Simulation summary

## tetragonal SrMnIrP2 (I-4m2)
r²SCAN results
stiffness matrix element C33: 95.31 GPa
stiffness matrix element C44: 36.46 GPa
VRH Poisson's ratio: 0.271
longitudinal sound velocity vl (polycrystalline): 4.735 km s⁻¹
transverse elastic wave velocity in the polycrystal: 2.656 km s⁻¹
elastic-constant Debye temperature TD: 336.8 K